Calculated properties

r2SCAN+rVV10 gives Rh adatom on freestanding 1H-MoS2 (monolayer, ε = 6% biaxial tension) with one S vacancy on each side, nearest to each other (at the transition state for passing through) an atom-to-midplane distance of the sheet of 0.00 angstrom, a Bader partial charge of rhodium of -0.63 e, a local magnetic moment on the Rh atom from Hirshfeld partitioning of 0.10 μB, a total magnetic moment of 3 μB, a shortest Rh–Mo interatomic distance of 2.36 angstrom and an energy cost of deforming the sheet of 0.61 eV.

r2SCAN+rVV10 gives one Ta atom on free-standing pristine monolayer 1T-HfSe2 (at the transition state for passing through) an atom-to-midplane distance of the sheet of 0.84 angstrom, a Bader partial charge of tantalum of 1.08 e, a local magnetic moment on the Ta atom from Hirshfeld partitioning of 0.05 μB, a total magnetic moment of 1 μB, a shortest Ta–Se interatomic distance of 2.39 angstrom and a shortest Ta–Hf interatomic distance of 2.81 angstrom.

r2SCAN+rVV10 predicts that single Rh atom on freestanding 1H-phase WS2 monolayer with two S vacancies on opposite faces at nearest sites (at the transition state for passing through) has an atom-to-midplane distance of the sheet of 0.00 angstrom, a Bader partial charge of rhodium of -0.72 e, a local magnetic moment on the Rh atom from Hirshfeld partitioning of 0.01 μB, a total magnetic moment of 1 μB, a shortest Rh–W interatomic distance of 2.27 angstrom and an energy cost of deforming the sheet of 5.12 eV.

rev-vdW-DF2 predicts that one Y atom on free-standing pristine monolayer 1H-NbS2 (where it lands) (remark: the same calculation in r2SCAN+rVV10 missed its lab check) has an atom-to-midplane distance of the sheet of 2.92 angstrom.